Compound  Space group  Method  Result
Li$_6$CSe  R-3m  SevenNet-l3i5 (machine-learned potential)  compression modulus 55 GPa
SrMg$_2$CaH$_8$  P-3m1  DFT (LDA)  CBM effective mass 0.53 m_e
MnFePd$_3$Co$_3$  Amm2  DFT-PBEsol  average DOS within approximately ±0.2 eV of the Fermi level 0.973 states/eV per atom; spin polarization near E$_F$ -58.72 %; largest local spin magnetic moment μ$_{spin}$ 3.349 μB
PdSn$_4$  Ccce  WC  average DOS within approximately ±0.2 eV of the Fermi level 0.340 states/eV per atom